Simulation summary

compound & functional & remark & log10 of an upper limit on the rate constant (cm³ molecule⁻¹ s⁻¹) at 100 °C in the high-pressure limit & log10 of an upper limit on the rate constant (cm³ molecule⁻¹ s⁻¹) at 200 °C in the high-pressure limit & log10 of an upper limit on the rate constant (cm³ molecule⁻¹ s⁻¹) at 300 °C in the high-pressure limit & log10 of an upper limit on the rate constant (cm³ molecule⁻¹ s⁻¹) at 400 °C in the high-pressure limit \\
\hline
ligand-exchange pathway from ZrHF$_3$ + AlH$_3$ to ZrH$_2$F$_2$ + AlH$_2$F in the gas phase & collision-limit rate theory on r2SCAN-D4//ωB97X-D3(BJ) & not checked against measurements; no saddle was found, and the real rate may be far lower; the pair may be trapped as a complex & -15.5 & -14.0 & -13.0 & -12.3 \\
the gas-phase protolysis HfI4 + HCOOH → Hf(HCOO)I3 + HI & collision-limit rate theory on PW6B95-D3(BJ)//ωB97X-D3(BJ) & the same calculation in ωB97M-V missed its lab check on rates; no saddle was found, and the real rate may be far lower; a second search found a slower path, over a saddle & -9.6 & -9.5 & -9.5 & -9.5 \\
protonolysis reaction In(NH$_2$)Cl$_2$(g) + NH$_3$(g) → In(NH$_2$)$_2$Cl(g) + HCl(g) & collision-limit rate theory on PW6B95-D3(BJ)//ωB97X-D3(BJ) & the same calculation in ωB97M-V missed its lab check on rates; no saddle was found, and the real rate may be far lower & -23.7 & -20.6 & -18.5 & -17.0 \\
ligand-exchange pathway from CuI + Al(CH$_3$)$_2$Cl to CuCl + Al(CH$_3$)$_2$I in the gas phase & collision-limit rate theory on r2SCAN-D4//ωB97X-D3(BJ) & not checked against measurements; no saddle was found, and the real rate may be far lower; the pair may be trapped as a complex & -17.4 & -15.7 & -14.6 & -13.8 \\